First-principles data

| crystal | symmetry | case | theory | remark | result |
|---|---|---|---|---|---|
| MnNi2As | P4/mmm | -2.4% biaxial strain in the (001) plane | PET-OMat-S (machine-learned potential) | - | E_strain 6.301 meV/atom; direction-averaged in-plane stress σip (positive for tension) -3.615 GPa |
| tetragonal PtNi₄ | No. 139 | non-spin-polarized | DFT (LDA) | - | mean atomic volume 11.0 Å³ per atom |
| C2H6Zn | P21/c | at 8 GPa | HSE12 | - | theoretical direct band gap 6.029 eV; hole conductivity effective mass (directional harmonic mean) 1.301 mₑ |
| tetragonal Rb₂O₈IBr | No. 119 | - | MACE-MPA-0+D3(BJ) (machine-learned potential) | without LO-TO splitting | ω_max(Γ) 823 cm^-1 |
| rhombohedral Co₂RhAl₄ | No. 166 | - | PET-OMat-S (machine-learned potential) | - | C44 71.99 GPa; Poisson's ratio νH in the Hill approximation 0.267; polycrystalline longitudinal elastic wave velocity vl 6.585 km/s; isotropic aggregate VS 3.713 km/s; Debye temperature from elastic wave velocities 514.7 K |
| rhombohedral lithium hexafluorogermanate (Li₂GeF₆) | No. 146 | - | DFT-PBEsol | - | C33 61.88 GPa; C44 14.79 GPa; Poisson's ratio νH in the Hill approximation 0.266; polycrystalline longitudinal elastic wave velocity vl 4.495 km/s; isotropic aggregate VS 2.536 km/s; Debye temperature from elastic wave velocities 379.4 K |
| orthorhombic W₂CoAg | No. 25 | at a pressure of 2 GPa | mTASK | - | electronic density of states near the Fermi level (within about 0.2 eV) 0.718 states/eV per atom; Fermi-surface average of vF 3.596 10⁵ m/s |
| orthorhombic TaSe₅ | No. 63 | at a pressure of 4.5 GPa | r²SCAN+D3(BJ) | - | mean atomic volume 21.4 Å³ per atom |